Y<sub>2</sub>Cu<sub>2</sub>O<sub>2</sub>TeS in P4mm by r²SCAN → avg. on-site spring constant k of Y 192 N/m, avg. on-site spring constant k of Cu 41 N/m, avg. on-site spring constant k of O 184 N/m, avg. on-site spring constant k of Te 99 N/m, avg. on-site spring constant k of S 105 N/m
BaP3 in P21/c by r²SCAN+rVV10 → avg. on-site spring constant k of Ba 59 N/m, avg. on-site spring constant k of P 165 N/m
Ba3Fe2RhO9 in P63mc by r²SCAN+U → avg. on-site spring constant k of Ba 95 N/m, avg. on-site spring constant k of Fe 225 N/m, avg. on-site spring constant k of Rh 588 N/m, avg. on-site spring constant k of O 152 N/m
PdAuF<sub>6</sub> in P2<sub>1</sub>/c by r²SCAN+rVV10 → avg. on-site spring constant k of Pd 706 N/m, avg. on-site spring constant k of Au 231 N/m, avg. on-site spring constant k of F 136 N/m
IrF<sub>3</sub> in Fd-3m by r²SCAN → avg. on-site spring constant k of Ir 609 N/m, avg. on-site spring constant k of F 188 N/m
Ba<sub>2</sub>CaF<sub>6</sub> in Immm by r²SCAN → avg. on-site spring constant k of Ba 129 N/m, avg. on-site spring constant k of Ca 99 N/m, avg. on-site spring constant k of F 65 N/m
InP2S6 in R3 by r²SCAN+rVV10 → avg. on-site spring constant k of In 95 N/m, avg. on-site spring constant k of P 309 N/m, avg. on-site spring constant k of S 141 N/m
half-Heusler LiCdAs in F-43m by r²SCAN → avg. on-site spring constant k of Li 29 N/m, avg. on-site spring constant k of Cd 75 N/m, avg. on-site spring constant k of As 110 N/m
Al<sub>2</sub>O<sub>3</sub> in C2/m by r²SCAN → avg. on-site spring constant k of Al 374 N/m, avg. on-site spring constant k of O 303 N/m
ZnInAlTeSe3 in P1 by r²SCAN+rVV10 → avg. on-site spring constant k of Zn 89 N/m, avg. on-site spring constant k of In 139 N/m, avg. on-site spring constant k of Al 160 N/m, avg. on-site spring constant k of Te 123 N/m, avg. on-site spring constant k of Se 123 N/m
SrCaPb in Pnma by r²SCAN → avg. on-site spring constant k of Sr 42 N/m, avg. on-site spring constant k of Ca 59 N/m, avg. on-site spring constant k of Pb 59 N/m
MgInRhO<sub>4</sub> in P4<sub>1</sub>22 by r²SCAN → avg. on-site spring constant k of Mg 176 N/m, avg. on-site spring constant k of In 276 N/m, avg. on-site spring constant k of Rh 514 N/m, avg. on-site spring constant k of O 226 N/m
CsOsF<sub>8</sub> in P4/nmm by r²SCAN → avg. on-site spring constant k of Cs 29 N/m, avg. on-site spring constant k of Os 997 N/m, avg. on-site spring constant k of F 183 N/m
BaNiN3 in C2/m by r²SCAN → avg. on-site spring constant k of Ba 87 N/m, avg. on-site spring constant k of Ni 351 N/m, avg. on-site spring constant k of N 475 N/m
Zr<sub>5</sub>Sn<sub>3</sub>Se in P6<sub>3</sub>/mcm by r²SCAN → avg. on-site spring constant k of Zr 143 N/m, avg. on-site spring constant k of Sn 142 N/m, avg. on-site spring constant k of Se 157 N/m
BaZr<sub>2</sub>F<sub>10</sub> in C2/c by r²SCAN → avg. on-site spring constant k of Ba 85 N/m, avg. on-site spring constant k of Zr 482 N/m, avg. on-site spring constant k of F 124 N/m